Computed values

Formula; System; Method; Remark; Result
gas-phase reaction IrF₆ + HI → IrF₅I + HF; -; r2SCAN-D4//ωB97X-D3(BJ); "the same calculation in ωB97M-V missed its lab check on transition metals' reaction enthalpies; strong spin-orbit coupling is left out"; molar reaction enthalpy Δ_rH at T = 298 K -64.0 kJ mol⁻¹
the gas-phase ligand exchange RhH(CO)4 + AlCl3 → RhCl(CO)4 + AlHCl2; -; PW6B95-D3(BJ)//ωB97X-D3(BJ); not checked against measurements; molar reaction enthalpy Δ_rH at T = 298 K 136.1 kJ mol⁻¹
gas-phase oxidative addition CoCp(CO) + HI → CoHCpI(CO); -; r2SCAN-D4//ωB97X-D3(BJ); the same calculation in ωB97M-V missed its lab check on transition metals' reaction enthalpies; molar reaction enthalpy Δ_rH at T = 298 K -136.5 kJ mol⁻¹
gas-phase reaction Y(NEt2)3 → Y(NHEt)(NEt2)2 + C2H4; -; r2SCAN-D4//PBE0-D3(BJ); not checked against measurements; ΔH(298 K) of reaction 92.2 kJ mol⁻¹
gas-phase reaction Al(CH3)2Br → Al(CH3)2 + Br; -; ωB97M-V//PBE0-D3(BJ); not checked against measurements; enthalpy change for the reaction at 298 K 444.1 kJ mol⁻¹
gas-phase reaction La(OiPr)3 → La(OH)(OiPr)2 + propene; -; PBE0-D3(BJ); not checked against measurements; "ΔH(298 K) of reaction 75.8 kJ mol⁻¹; reaction entropy ΔS_r (298 K, 1 bar) 183 J/(mol K)"
gas-phase reaction WO3 → WO2 + O; -; r2SCAN-D4//PBE0-D3(BJ); not checked against measurements; enthalpy change for the reaction at 298 K 611.2 kJ mol⁻¹
bimolecular gas-phase abstraction step OH + In(CH₃)₃ → H₂O + In(CH₂)(CH₃)₂; -; PBE0-D3(BJ)//ωB97X-D3(BJ); -; molar reaction enthalpy Δ_rH at T = 298 K -70.9 kJ mol⁻¹
gas-phase reaction La(OtBu)3 → La(OH)(OtBu)2 + Me2C=CH2; -; ωB97M-V//PBE0-D3(BJ); not checked against measurements; "ΔH(298 K) of reaction 66.7 kJ mol⁻¹; Gibbs free energy of reaction at 298 K and 1 bar 8 kJ mol⁻¹; Gibbs free energy of reaction at 500 K and 1 bar -35 kJ mol⁻¹; Gibbs free energy of reaction at 700 K and 1 bar -78 kJ mol⁻¹"
addition channel of the gas-phase OsO₄ + HCl reaction leading to OsO₃(OH)Cl; -; ωB97M-V//ωB97X-D3(BJ); not checked against measurements; "molar reaction enthalpy Δ_rH at T = 298 K 60.6 kJ mol⁻¹; reaction Gibbs free energy (T = 100 °C, p = 1 bar) 107.4 kJ mol⁻¹; reaction Gibbs free energy (T = 200 °C, p = 1 bar) 120.2 kJ mol⁻¹; reaction Gibbs free energy (T = 300 °C, p = 1 bar) 132.8 kJ mol⁻¹; reaction Gibbs free energy (T = 400 °C, p = 1 bar) 145.4 kJ mol⁻¹"
gas-phase silylation Ir(C2H4)2Cp + SiH4 → Ir(C2H4)2(SiH3) + CpH; -; PW6B95-D3(BJ)//ωB97X-D3(BJ); not checked against measurements; molar reaction enthalpy Δ_rH at T = 298 K 118.9 kJ mol⁻¹
the gas-phase silylation Si(OCH3)4 + Si2H6 → CH3OSi(OCH3)(SiH3)OCH3 + SiH3OCH3; -; ωB97M-V//ωB97X-D3(BJ); not checked against measurements; "molar reaction enthalpy Δ_rH at T = 298 K 46.8 kJ mol⁻¹; reaction Gibbs free energy (T = 100 °C, p = 1 bar) 34.5 kJ mol⁻¹; reaction Gibbs free energy (T = 200 °C, p = 1 bar) 31.4 kJ mol⁻¹; reaction Gibbs free energy (T = 300 °C, p = 1 bar) 28.3 kJ mol⁻¹; reaction Gibbs free energy (T = 400 °C, p = 1 bar) 25.3 kJ mol⁻¹"
gas-phase reaction TaMe5 + NH3 → TaMe4(NH2) + CH4; -; r2SCAN-D4//PBE0-D3(BJ); not checked against measurements; ΔH(298 K) of reaction -109.9 kJ mol⁻¹
gas-phase protolysis RuCp2 + HCOOH → Ru(HCOO)Cp + CpH; -; PBE0-D3(BJ)//ωB97X-D3(BJ); the same calculation in ωB97M-V missed its lab check on transition metals' reaction enthalpies; molar reaction enthalpy Δ_rH at T = 298 K 204.1 kJ mol⁻¹
the gas-phase reaction InCl2(OEt) → InHCl2 + MeCHO; -; r2SCAN-D4//PBE0-D3(BJ); not checked against measurements; ΔH(298 K) of reaction 77.2 kJ mol⁻¹
ligand redistribution SiHCl₃(g) + Al(C₂H₅)₃(g) → SiHCl₂CH₂CH₃(g) + Al(C₂H₅)₂Cl(g); -; r2SCAN-D4//ωB97X-D3(BJ); not checked against measurements; molar reaction enthalpy Δ_rH at T = 298 K -104.6 kJ mol⁻¹
gas-phase reaction SiCl3(CH2CH2CH3) + SiH3OH → SiCl2(OSiH3)(CH2CH2CH3) + HCl; "second reactant: a molecular model of a lone silanol, in its smallest model; surface modeled: silica"; PBE0-D3(BJ)//ωB97X-D3(BJ); not checked against measurements; molar reaction enthalpy Δ_rH at T = 298 K -29.6 kJ mol⁻¹
the gas-phase reaction HF + Si(NH2)(OSiH3)3 → NH3 + SiF(OSiH3)3; "second reactant: a molecular model of an amino group on oxide; surface modeled: silicon oxynitride"; PW6B95-D3(BJ)//ωB97X-D3(BJ); not checked against measurements; molar reaction enthalpy Δ_rH at T = 298 K -84.6 kJ mol⁻¹
the gas-phase reaction ScF3 + NH3 → ScF2(NH2) + HF; -; r2SCAN-D4//PBE0-D3(BJ); not checked against measurements; ΔH(298 K) of reaction 119.3 kJ mol⁻¹
gas-phase reaction TiCp2Me2 + SiH4 → TiCp2HMe + SiH3Me; -; ωB97M-V//PBE0-D3(BJ); not checked against measurements; "ΔH(298 K) of reaction -32.2 kJ mol⁻¹; Gibbs free energy of reaction at 298 K and 1 bar -41 kJ mol⁻¹; Gibbs free energy of reaction at 500 K and 1 bar -46 kJ mol⁻¹; Gibbs free energy of reaction at 700 K and 1 bar -51 kJ mol⁻¹"
gas-phase reaction Cu(iPr-amd) + H2O → Cu(OH) + HiPr-amd; iPr-amd: N,N'-diisopropylacetamidinato; ωB97M-V//PBE0-D3(BJ); "not checked against measurements; unsure, as CCSD(T) disagrees"; "ΔH(298 K) of reaction 45.3 kJ mol⁻¹; Gibbs free energy of reaction at 298 K and 1 bar 39 kJ mol⁻¹; Gibbs free energy of reaction at 500 K and 1 bar 33 kJ mol⁻¹; Gibbs free energy of reaction at 700 K and 1 bar 28 kJ mol⁻¹"
gas-phase reaction N2H4 → NH2NH + H; -; r2SCAN+rVV10//PBE0-D3(BJ); not checked against measurements; enthalpy change for the reaction at 298 K 318.8 kJ mol⁻¹
gas-phase reaction Sn(tBu)(NMe2)3 → SnH(tBu)(NMe2)2 + MeN=CH2; -; ωB97M(2)//PBE0-D3(BJ); not checked against measurements; ΔH(298 K) of reaction 99.5 kJ mol⁻¹
gas-phase reaction Si(CH3)3(OCH(CH2N(CH3)2)(CH3)) → Si(CH3)3(OCH(CH2NCH3)(CH3)) + CH3; -; ωB97M-V//PBE0-D3(BJ); not checked against measurements; enthalpy change for the reaction at 298 K 323.8 kJ mol⁻¹
gas-phase reaction BH2N(C(CH3)(NCH(CH3)2))(CH(CH3)2) → BH2N(C(CH3)(NCH(CH3)2))(CHCH3) + CH3; -; ωB97M-V//PBE0-D3(BJ); not checked against measurements; enthalpy change for the reaction at 298 K 324.7 kJ mol⁻¹
the gas-phase silylation Ir(acac)(cod) + SiH4 → Ir(SiH3)(cod) + Hacac; Hacac: acetylacetone (enol), acac: acetylacetonate, cod: 1,5-cyclooctadiene; PW6B95-D3(BJ)//ωB97X-D3(BJ); not checked against measurements; molar reaction enthalpy Δ_rH at T = 298 K 155.7 kJ mol⁻¹
gas-phase reaction CH3CH(CH3)NCCHNC(CH3)CH3 → CH3C(CH3)NCH + CH3CH(CH3)NC; -; RPBE//PBE0-D3(BJ); not checked against measurements; enthalpy change for the reaction at 298 K 160.2 kJ mol⁻¹
gas-phase reaction Ge(iPr)4 → GeH(iPr)3 + propene; -; ωB97M-V//PBE0-D3(BJ); not checked against measurements; "ΔH(298 K) of reaction 96.5 kJ mol⁻¹; Gibbs free energy of reaction at 298 K and 1 bar 37 kJ mol⁻¹; Gibbs free energy of reaction at 500 K and 1 bar -4 kJ mol⁻¹; Gibbs free energy of reaction at 700 K and 1 bar -44 kJ mol⁻¹"
the gas-phase reaction Si(CH3)3(OC(CF3)(CHC(CF3)(O))) → Si(CH3)3(OH) + CF3CCC(CF3)O; -; r2SCAN+rVV10//PBE0-D3(BJ); not checked against measurements; enthalpy change for the reaction at 298 K 203.7 kJ mol⁻¹
gas-phase reaction Ir(EtCp)(chd) → Ir(EtCp) + chd; chd: 1,3-cyclohexadiene; optB88-vdW//PBE0-D3(BJ); not checked against measurements; enthalpy change for the reaction at 298 K 432.3 kJ mol⁻¹
gas-phase reaction HCl + Si(OCH3)(OSiH3)3 → Si(OH)(OSiH3)3 + CH3Cl; "second reactant: a molecular model of a methoxy group; surface modeled: silica"; PBE0-D3(BJ)//ωB97X-D3(BJ); not checked against measurements; molar reaction enthalpy Δ_rH at T = 298 K -23.9 kJ mol⁻¹
gas-phase reaction AlMe2Cl + H2O → AlMeCl(OH) + CH4; -; ωB97M-V//PBE0-D3(BJ); not checked against measurements; "ΔH(298 K) of reaction -137.1 kJ mol⁻¹; Gibbs free energy of reaction at 298 K and 1 bar -132 kJ mol⁻¹; Gibbs free energy of reaction at 500 K and 1 bar -129 kJ mol⁻¹; Gibbs free energy of reaction at 700 K and 1 bar -126 kJ mol⁻¹"